Calculated properties

We ran rev-vdW-DF2 on the point defect Hg_Al in ScAlN2 (No. 26) (1-in-8 replacement) (remark: doubtful: the moment doesn't fit the electron count, so bands are partly filled on this k-mesh) and found that its M_tot per cell is 0.721 μB and its largest atomic spin magnetic moment is 0.117 μB. When IrPtSi(110) surface (No. 216) (8.0 Å thick) is calculated with vdW-DF, the density of electronic states g(E) within roughly 0.2 eV on either side of the Fermi level is 0.519 states/eV per atom. We ran rev-vdW-DF2 on tetragonal PbTiO3 (P4mm) and found that its theoretical largest gap near E_F is 1.900 eV and its theoretical occupied-unoccupied gap is 1.900 eV. We ran HSE on the (100) surface of Cs2PbF2Cl2 (I4/mmm) (4.9 Å film) and found that its surface energy per unit area is 0.13 J m-2. When Mo2As3P (No. 1) is calculated with PET-OMat-S (machine-learned potential), the bulk modulus B is 142 GPa. When the neutral point defect V_Zr (17-fold site) in Zr5Sn3C (No. 193) (supercell size: 36 atoms, reference: pure elements) is calculated with PET-MAD-S 1.6 (machine-learned potential), the E_f is 4.03 eV. We ran HSE on the point defect Ag_In in wolframite-type InNbO4 (doped with 25% silver) and found that its largest atomic spin magnetic moment is 0.861 μB. When Hg2Al3GaSe4 (Cm) is calculated with GGA-PBEsol, the average distance between Al and its 4 nearest neighbours is 2.467 Å. When SiSe2 (No. 122) is calculated with MACE-MPA-0 (machine-learned potential), the arithmetic mean of the Voigt and Reuss shear moduli is 14.45 GPa, the VRH Young's modulus is 35.84 GPa, the elastic modulus C11 is 42.32 GPa, the elastic modulus C12 is 1.82 GPa, the elastic modulus C13 is 21.26 GPa and the elastic modulus C33 is 41.24 GPa. We ran r2SCAN+SOC on YScSe2(11-20) surface (No. 164) (9.5 Å thick) and found that its workfunction is 2.80 eV. We ran GGA-PBEsol on the neutral point defect V_O (site 1 of 7) in Gd2CuS2Te2O14 (No. 2) (42 atoms per supercell) and found that its avg. 1NN radial relaxation around the defect (+ outward, − inward) is -0.133 Å and its largest atomic shift in the host crystal is 0.163 Å. When a (110) slab of MgF2 (t ≈ 10 Å, outermost F atoms replaced with H) is calculated with HSE, the electron affinity (EA) is 1.74 eV. We ran rVV10 on the point defect Se_Br in RhTe6Br3 (No. 167) (1-in-12 replacement) (remark: doubtful) and found that its M_tot per cell is 0.499 μB and its largest atomic spin magnetic moment is 0.084 μB. We ran HSE on Ag2Cr2O7 (C2/m) and found that its theoretical largest gap near E_F is 2.536 eV and its theoretical occupied-unoccupied gap is 2.536 eV. When AlB5P4As2 (No. 156) is calculated with HSE, the theoretical largest gap near E_F is 0.802 eV and the theoretical occupied-unoccupied gap is 0.802 eV. When the point defect Ge_Ga (site 1 of 3) in Ca4MgGa3 (No. 123) (1-in-12 replacement) is calculated with r²SCAN, the density of electronic states g(E) within roughly 0.4 eV on either side of the Fermi level is 0.428 states/eV per atom.